Simulation summary

crystal  space group  case  theory  remark  result  measured
As1 Au1 Li2  Fm3̄m, cubic  -  DFT (LDA)  without LO-TO splitting  highest Γ-point phonon frequency 368 1/cm  -
W3ReS8  P-6m2  -  GFN1-xTB (tight binding)  doubtful: it relaxed to a cell whose proportions differ from the given one's by over 8%  density of states N(E) averaged over approximately EF ± 0.4 eV 0.194 states/eV per atom  -
In2Ga2AlP5  Cm  -  DFT-PBEsol  -  lattice parameter a 13.18 Å; cell parameter along the b axis 3.964 Å; c-axis length 9.727 Å; ρ 4.135 g/cm^3; ⟨dNN⟩ 2.390 Å; β angle of the conventional unit cell 119.5 degrees  -
Ge2 Hf1 Ti1  Pmma, orthorhombic  under biaxial strain of +1% in the (001) plane  DFT-PBEsol  -  lattice parameter a 7.654 Å; cell parameter along the b axis 3.832 Å; c-axis length 4.652 Å; ρ 9.046 g/cm^3; ⟨dNN⟩ 2.708 Å; minimum first-shell distance around Hf 2.708 Å  -
TiTaSi4  F222  +1.5% uniaxial strain along [100]  PET-OMat-S (machine-learned potential)  -  strain energy per atom 2.984 meV atom⁻¹; uniaxial stress (tension positive) 4.359 GPa  -
Al1 In1 Sb2  Cm, monoclinic  under uniaxial strain of +2% in the [001] direction  DFT-PBEsol  -  average volume per atom 32.1 Å^3/atom  -
Ca1 Cl6 Mg2  -  2D form  DFT-PBEsol  -  ⟨dNN⟩ 2.519 Å; z_max − z_min of the atomic positions 2.853 Å; lattice parameter a 3.741 Å; cell parameter along the b axis 19.59 Å; ⟨dNN⟩ (Cl site, 3-fold coordination) 2.576 Å  -
Ba1 O6 Sr1 Zr2  P4/mmm, tetragonal  under uniaxial strain of +0.75% in the [100] direction  PBE0@PBE  -  calculated bandgap energy 5.78 eV  -
Co2 Mo1  Fd3̄m, cubic  under biaxial strain of +2.4% in the (001) plane  DFT-PBE  -  density of states N(E) averaged over approximately EF ± 0.2 eV 1.553 states/eV per atom; degree of spin polarisation around EF -34.18 %; maximum local spin moment 0.837 μB  -
Cr1 O3 V1  R3c, rhombohedral  under biaxial strain of -0.5% in the (0001) plane  PET-OMat-S (machine-learned potential)  -  average volume per atom 10.5 Å^3/atom  -
Co1 Mn2 Ni1  Pmmm, orthorhombic  under biaxial strain of +1% in the (001) plane  DFT (LDA)  -  calculated bandgap energy 0.00 eV  -
C1 Si1  P6̄m2, hexagonal  -  WC  doubtful: it includes the strain energy of another functional's geometry  total energy with respect to the P63mc structure 1269 meV atom⁻¹  -
Hf1 O6 Pb2 Sn1  Fm3̄m, cubic  -  PBE0@PBE  -  calculated lowest direct band-gap energy E_dir 4.681 eV  -
La1 Sm1  R3̄m, rhombohedral  -  MACE-MPA-0 (machine-learned potential)  without LO-TO splitting  highest Γ-point phonon frequency 68 1/cm  -
Mo3 Re1 S8  Pmm2, orthorhombic  under biaxial strain of +1% in the (010) plane  PBE+D3(BJ)  -  maximum distance from Mo to its first-shell neighbors 2.444 Å; ε⊥ (normal to the (010) plane) -0.458 %  -
S3 Se1 Ta1 W1  P3m1, trigonal  keeping the WReS₃Se lattice  DFT (LDA)  -  density of states N(E) averaged over approximately EF ± 0.2 eV 0.394 states/eV per atom  -
SrB6  Pm-3m  -0.8% uniaxial strain along [110]  PET-OMAD-S (machine-learned potential)  -  average volume per atom 10.3 Å^3/atom  -
Al1 La1 N4 Sc2  I4̄m2, tetragonal  -  DFT (LDA)  doubtful: it includes the strain energy of another functional's geometry  E_f -1.49 eV atom⁻¹  -
InGa2As2P  P3m1  -  PET-OMat-S (machine-learned potential)  -  average volume per atom 24.7 Å^3/atom  -
Si10 V1 W4  I4/mmm, tetragonal  P = 4 GPa  DFT-PBE  -  density of states N(E) averaged over approximately EF ± 0.4 eV 0.208 states/eV per atom  -
B2 TiCu  -  -  DFT-PBE  -  ρ 6.297 g/cm^3; ⟨dNN⟩ 2.672 Å; lattice parameter a 3.086 Å; shortest Cu–X distance (X any atom) 2.672 Å  TiCu (amorphous): density 6.25 g/cm³
InGa2Al2As5  R3m  -  DFT-PBEsol  -  average volume per atom 23.9 Å^3/atom  -
Sc1 Te4 V1  P6̄m2, hexagonal  -  vdW-DF-cx  doubtful: it includes the strain energy of another functional's geometry  E_f -0.53 eV atom⁻¹  -
As1 Ba4 Bi1 O12 Sb2  I4/mmm, tetragonal  -  DFT-PBEsol  -  average volume per atom 14.7 Å^3/atom  -